{"compound": "bare TiSi2 (001) substrate (C54 phase)", "system": "surface Ti atom (bonded to 8 Si, and to O of the adsorbate; level with the adsorbate-free surface's top heavy atom) beside intact adsorbed H2O2, areal coverage of 0.64 per square nanometer", "method": "r2SCAN+rVV10", "remark": "the thin slab distorts; the surface is metastable, as it has a lower form; at best metastable, as a reacted form is lower", "min. Ti-Si bond distance [Å]": 2.56, "d_max(Ti–Si) [Å]": 2.91, "substrate–adsorbate bond distance d(Ti–O) [Å]": 2.14}